Ir thermal ALD (CpIr(C2H4)2/purge/O$_{2}$/purge/CH$_{3}$OH/purge) on Ir(111), doses: 10 Pa for 2 s then 100 Pa for 10 s then 100 Pa for 10 s, with 5 s purges; a mean-field microkinetic model on optB88-vdW//rev-vdW-DF2 (worse than guessing on published processes) (remark: this model missed its lab check; the model has no sink for the precursor's carbon, so any that stays limits growth; etching; that may be false, as this functional puts deposition too far uphill; the outcome rests on a by-product's vapour pressure, which is very unsure; etching may be this functional's error); net areal density of Ir atoms added per cycle at 400 °C: -2.0 atoms/nm²